{"formula": "trigonal Nb3SBr6Cl", "sg": "P3m1", "xc": "r2SCAN+rVV10", "avg. Bader vol. (Nb) [Å^3]": 13.7, "avg. Bader vol. (S) [Å^3]": 24.5, "avg. Bader vol. (Br) [Å^3]": 30.1, "avg. Bader vol. (Cl) [Å^3]": 26.4}
{"formula": "PtGeAs", "sg": "P21/c", "xc": "HSE06", "calculated E_gap [eV]": 0.20}
{"formula": "monoclinic CoSrN3", "sg": "C2/m", "xc": "r²SCAN", "bulk modulus [GPa]": 52}
{"formula": "monoclinic V4Ta2C3P3", "sg": "C2/c", "xc": "r²SCAN", "volume-normalised absorption cross-section of a small spherical particle in water over 400–700 nm [μm²/μm³]": 12, "volume-normalised absorption cross-section of a small spherical particle in water over 700–1350 nm [μm²/μm³]": 5.1}
{"formula": "rhombohedral ZnNiCaBa", "sg": "R3m", "xc": "r2SCAN+rVV10", "magnitude of the Ca quadrupole coupling constant [MHz]": 0.312, "position of the highest-frequency peak in the calcium NQR spectrum [MHz]": 0.067, "Vzz at the Ni nucleus [×10²¹ V/m²]": 2.94, "η of the EFG at Ni": 0.00, "magnitude of the Ni quadrupole coupling constant [MHz]": 11.5, "position of the highest-frequency peak in the nickel NQR spectrum [MHz]": 5.75}
{"formula": "tetragonal Ca5Ge3O", "sg": "I4/mcm", "xc": "r²SCAN", "mean atomic volume [A^3/atom]": 24.5}
{"formula": "monoclinic lithium periodate", "sg": "P2_1/c", "xc": "r2SCAN shifted to the HSE06 gap", "principal refractive index at 589 nm (48° from a)": 1.79, "refractive index for 589 nm light polarised parallel to the b-axis": 1.81, "589 nm refractive index for polarization 25° off the c-axis": 1.81}
{"formula": "rhombohedral DyRbS2", "sg": "R-3m", "xc": "r2SCAN+rVV10", "energy spacing of the two uppermost valence bands [eV]": 0.00}